Simulation summary

triclinic GaGe₂Br₄Cl₃ (space group P-1, triclinic) | r²SCAN+D4 | crystal density: 3.47 g/cc | energy above the lowest-energy combination of other phases: 15 meV atom⁻¹